Calculated properties

Task: estimate the r2SCAN+rVV10 result for a free-standing (010) film of 3 cation layers cut from polar orthorhombic (Pca21) Hf0.5Zr0.5O2 (polar axis c, Hf and Zr in alternate planes, bare) (remark: not checked against measurements; it may have no barrier to the lower form; only metastable).
Answer: surface stress along the 5.06 Å cell edge (tensile positive) -0.84 N/m, surface stress perpendicular to the 5.06 Å cell edge (tensile positive) -0.72 N/m and shear surface stress along the 5.06 Å cell edge (absolute value) 0.36 N/m